{"compound": "2H-MoS2 (P63/mmc) with 6.25% of the S atoms replaced by Cl (2.3×10²¹ cm⁻³)", "system": "bulk layered host, neutral dopants in periodic supercell geometry, lattice held at undoped r2SCAN+rVV10 values, site sym. 3m, w/o SOC", "method": "HSE06 on r²SCAN+rVV10 geometries", "remark": "not checked against measurements; another form is close in energy, and other methods may prefer it; unreliable, as the coarse k-mesh may polarize the carriers falsely", "magnetic moment per impurity atom [μB]": 0.96, "Cl local moment [μB]": 0.06, "magnetic moment on the ligands of Cl [μB]": 1.07}
{"compound": "Si (Fd-3m) with Zn on 3.12% of the Si sites (1.5×10²¹ cm⁻³)", "system": "periodic array of neutral dopants, at the undoped r2SCAN lattice, site symmetry -43m", "method": "r2SCAN", "remark": "not checked against measurements; the moment in the relaxation may come from a coarse k-mesh", "magnetic moment per impurity atom [μB]": 0.87}
{"compound": "Ce-doped Zn2SnO4 (P4122), 6.25% Ce_Zn, 1.5×10²¹ cm⁻³", "system": "periodic supercell, dopant charge state q = 0, site next to 4 O, undoped r2SCAN cell parameters, site point group 2, SOC not included", "method": "TASK on r²SCAN geometries", "remark": "not checked against measurements", "magnetic moment per impurity atom [μB]": 1.05, "Ce local moment [μB]": 0.96, "magnetic moment on the ligands of Ce [μB]": -0.03}
{"compound": "2H-phase MoTe2 (P63/mmc) with 4.17% Zr-for-Mo substitution (dopant concentration 5.4×10²⁰ cm⁻³)", "system": "bulk layered material, dopants in the neutral charge state, periodically repeated, pristine-host r2SCAN+rVV10 cell, C2v (mm2) point symmetry at the dopant site, without SOC", "method": "r²SCAN on r²SCAN+rVV10 geometries", "remark": "not checked against measurements; another form is close in energy, and other methods may prefer it; its carriers are neither clearly free nor bound", "magnetic moment per impurity atom [μB]": 1.97, "Zr local moment [μB]": 0.10, "magnetic moment on the ligands of Zr [μB]": -0.04}
{"compound": "InAlP2 (P-4m2) with O on 1.56% of the P sites (3.4×10²⁰ cm⁻³)", "system": "ordered alloy, periodic array of neutral dopants, at the undoped r2SCAN lattice, no spin-orbit coupling", "method": "r2SCAN", "remark": "not checked against measurements", "magnetic moment per impurity atom [μB]": 1, "O local moment [μB]": 0.08, "magnetic moment on the ligands of O [μB]": 0.25}
{"compound": "2H-MoSe2 (P63/mmc) with Fe on 4.17% of the Mo sites (6.7×10²⁰ cm⁻³)", "system": "bulk layered crystal, periodic array of neutral dopants, at the undoped r2SCAN+rVV10 lattice, site symmetry mm2, no spin-orbit coupling", "method": "LAK on r²SCAN+rVV10 geometries", "remark": "not checked against measurements; another form is close in energy, and other methods may prefer it", "magnetic moment per impurity atom [μB]": 2, "Fe local moment [μB]": 2.14, "magnetic moment on the ligands of Fe [μB]": -0.26}
{"compound": "Si-doped AlN (P63mc, 2.78% of Al sites substituted, 1.3×10²¹ cm⁻³)", "system": "periodic array of neutral dopants, undoped r2SCAN lattice, site symmetry m, no SOC", "method": "TASK on r²SCAN geometries", "remark": "not checked against measurements; another form is close in energy, and other methods may prefer it", "magnetic moment per impurity atom [μB]": 1, "Si local moment [μB]": 0.12, "magnetic moment on the ligands of Si [μB]": 0.12}
{"compound": "GaN (P63mc) with Ca on 6.25% of the Ga sites (2.7×10²¹ cm⁻³)", "system": "periodic array of neutral dopants, at the undoped r2SCAN lattice, no spin-orbit coupling", "method": "HSE06 on r²SCAN geometries", "remark": "not checked against measurements", "magnetic moment per impurity atom [μB]": 1, "Ca local moment [μB]": 0.06, "magnetic moment on the ligands of Ca [μB]": 0.72}
{"compound": "SnO2 (P42/mnm) doped on the Sn site at an atomic ratio V/(V+Sn) of 4.17% (1.1×10²¹ cm⁻³)", "system": "without spin-orbit coupling, periodic arrangement of neutral dopant atoms, undoped bulk r2SCAN cell dimensions", "method": "LAK on r²SCAN geometries", "remark": "not checked against measurements", "magnetic moment per impurity atom [μB]": 1, "V local moment [μB]": 1.02, "magnetic moment on the ligands of V [μB]": -0.11}
{"compound": "4H-SiC (P63mc) with Mn on 6.25% of the Si sites (3.0×10²¹ cm⁻³)", "system": "periodic array of neutral dopants, site beside 4 C (quasi-cubic), at the undoped r2SCAN lattice, site symmetry 3m, no spin-orbit coupling", "method": "r2SCAN", "remark": "not checked against measurements; another form is close in energy, and other methods may prefer it", "magnetic moment per impurity atom [μB]": 3, "Mn local moment [μB]": 3.04, "magnetic moment on the ligands of Mn [μB]": -0.31}
{"compound": "Mn-substituted SnO2 (P42/mnm, Sn-site dopant fraction x = 4.17%, N_Mn = 1.1×10²¹ cm⁻³)", "system": "without spin-orbit coupling, periodic arrangement of neutral dopant atoms, undoped bulk r2SCAN cell dimensions", "method": "r2SCAN", "remark": "not checked against measurements", "magnetic moment per impurity atom [μB]": 3, "Mn local moment [μB]": 2.90, "magnetic moment on the ligands of Mn [μB]": -0.02}
{"compound": "substitutionally Si-doped InAlP2 (P-4m2, 1.56% of P sites, 3.4×10²⁰ cm⁻³)", "system": "long-range-ordered alloy, regularly spaced neutral dopants, constrained to the pristine r2SCAN cell, no SO coupling", "method": "LAK on r²SCAN geometries", "remark": "not checked against measurements", "magnetic moment per impurity atom [μB]": 1, "Si local moment [μB]": 0.15, "magnetic moment on the ligands of Si [μB]": 0.14}
{"compound": "2H-phase WS2 (P63/mmc) with 1% I-for-S substitution (dopant concentration 3.7×10²⁰ cm⁻³)", "system": "bulk layered material, ordered neutral dopants, lattice constants fixed at pristine r2SCAN+rVV10 values, SOC neglected", "method": "LAK on r²SCAN+rVV10 geometries", "remark": "not checked against measurements; its carriers are neither clearly free nor bound", "magnetic moment per impurity atom [μB]": 0.68, "I local moment [μB]": 0.03, "magnetic moment on the ligands of I [μB]": 0.41}
{"compound": "Sn-doped GaN (P63mc, 2.78% of N sites substituted, 1.2×10²¹ cm⁻³)", "system": "without spin-orbit coupling, periodic arrangement of neutral dopant atoms, undoped bulk r2SCAN cell dimensions", "method": "TASK on r²SCAN geometries", "remark": "not checked against measurements", "magnetic moment per impurity atom [μB]": 1, "Sn local moment [μB]": 0.30, "magnetic moment on the ligands of Sn [μB]": 0.17}
{"compound": "2H-phase WS2 (P63/mmc) with 4.17% Tc-for-W substitution (dopant concentration 7.7×10²⁰ cm⁻³)", "system": "bulk layered material, dopants in the neutral charge state, periodically repeated, pristine-host r2SCAN+rVV10 cell, C2v (mm2) point symmetry at the dopant site, without SOC", "method": "LAK on r²SCAN+rVV10 geometries", "remark": "not checked against measurements; another form is close in energy, and other methods may prefer it", "magnetic moment per impurity atom [μB]": 1, "Tc local moment [μB]": 0.49, "magnetic moment on the ligands of Tc [μB]": 0.11}
{"compound": "F-43m AlSb host with germanium incorporated at 3.12% of the aluminum lattice positions (5.4×10²⁰ cm⁻³)", "system": "periodically repeated neutral impurity, at the pure host's r2SCAN+rVV10 lattice constants, SOC not included", "method": "HSE06 on r²SCAN geometries", "remark": "not checked against measurements", "magnetic moment per impurity atom [μB]": 1, "Ge local moment [μB]": 0.13, "magnetic moment on the ligands of Ge [μB]": 0.35}
{"compound": "F-43m ZnSe host with indium incorporated at 1.56% of the zinc lattice positions (3.4×10²⁰ cm⁻³)", "system": "without spin-orbit coupling, periodic arrangement of neutral dopant atoms, undoped bulk r2SCAN cell dimensions", "method": "TASK on r²SCAN geometries", "remark": "not checked against measurements; its carriers are neither clearly free nor bound", "magnetic moment per impurity atom [μB]": 0.93, "In local moment [μB]": 0.18, "magnetic moment on the ligands of In [μB]": 0.27}